amorphous Ge36As15Se44S5 by r2SCAN+rVV10 (remark: a learned potential made the glass) => mass density (ρ) 4.475 g cm⁻³, elastic modulus (E) 25.8 GPa, mean coordination number 2.86, bond length (mean) 2.424 Å, formation energy per atom -0.119 eV/atom
Al–Hf–O–N glass (28.9 at.% Al, 12.4 at.% Hf, 39.9 at.% O and 18.8 at.% N) by r2SCAN+rVV10 (remark: a learned potential made the glass) => mass density (ρ) 5.672 g cm⁻³, elastic modulus (E) 175 GPa, average coordination number of the cations 4.87, bond length (mean) 1.948 Å, formation energy per atom -2.72 eV/atom
amorphous Sb55Ge9Se28Te8 by r2SCAN+rVV10 (remark: a learned potential made the glass) => mass density (ρ) 5.627 g cm⁻³, elastic modulus (E) 26.4 GPa, mean coordination number 2.84, bond length (mean) 2.746 Å, formation energy per atom -0.0216 eV/atom
In$_{22.4}$Ga$_{11.6}$Al$_{6}$O$_{60}$ glass by r2SCAN+rVV10 (remark: a learned potential made the glass) => mass density (ρ) 5.920 g cm⁻³, elastic modulus (E) 116 GPa, average coordination number of the cations 5.13, bond length (mean) 2.040 Å, formation energy per atom -2.05 eV/atom